First-principles data

In5GaAsP2Sb3 [Pm] by HSE (remark: doubtful: it includes the strain energy of another functional's geometry) -> energy of mixing from In5GaAs3Sb3 and In5GaP3Sb3 in the Pm structure 4.594 meV/atom